r2SCAN on r2SCAN+rVV10 geometries predicts that a surface Ni atom (bonded to 6 Si, and to W of the adsorbate; 1.3 Å below the adsorbate-free surface's top heavy atom) beside intact adsorbed WCl5 on clean NiSi(010) surface (indexed in Pnma with b as the shortest axis) (surface concentration Γ = 0.89 nm⁻²) (remark: the thin slab distorts; the surface is metastable, as it has a lower form; at best metastable, as a reacted form is lower) has a ground-state Bader charge of Ni of -0.44 e and a q_Bader(Ni) with the core hole (hole charge included) of -0.04 e.